{"formula": "amorphous InGaZnO4 (cooled at 270 K/ps)", "case": "O atom (bonded to 2 In and 1 Zn; 3.49 Å from the defect) at an O vacancy holding one H (charge -1; as H on metal; the missing O was bonded to 1 In and 3 Zn; nearest metals In at 1.6 Å, In at 1.8 Å, Zn at 2.0 Å, Zn at 3.6 Å and In at 3.9 Å)", "xc": "DFT (r2SCAN)", "remark": "not checked against measurements; a learned potential made the glass; metals trap two of the electrons, and in HSE06 such forms are almost never as stable as charge +1; includes a lasting rearrangement of the glass; without the cell's charged background, about 0.2 eV higher per unit of positive charge; with the core hole its sign may differ", "O 1s XPS binding energy shift (initial-state approximation) referenced to the mean of all O sites in the defect-free film [eV]": 0.07, "initial-state ΔBE(O 1s) vs. the same atom without the defect [eV]": -0.06}